Simulation summary

r2SCAN predicts that TaNb₁₄Sn (P4/mmm) has an elastic tensor component C11 of 247 GPa, an elastic tensor component C12 of 135 GPa, an elastic tensor component C13 of 133 GPa, an elastic tensor component C33 of 250 GPa, an elastic tensor component C44 of 27.9 GPa and an elastic tensor component C66 of 34.7 GPa.
r2SCAN predicts that ZrCoB₄ (Pbam) has an elastic tensor component C44 of 151 GPa, an elastic tensor component C55 of 156 GPa and an elastic tensor component C66 of 236 GPa.
r2SCAN gives IrPtZn4Ge2 (P-6m2) an elastic tensor component C11 of 239 GPa, an elastic tensor component C12 of 173 GPa, an elastic tensor component C13 of 54.9 GPa, an elastic tensor component C33 of 250 GPa and an elastic tensor component C44 of 33.3 GPa.
r2SCAN+U gives GaHfMoO₆ (P4₂nm) an elastic tensor component C11 of 302 GPa, an elastic tensor component C12 of 196 GPa, an elastic tensor component C13 of 166 GPa, an elastic tensor component C33 of 418 GPa, an elastic tensor component C44 of 109 GPa and an elastic tensor component C66 of 198 GPa.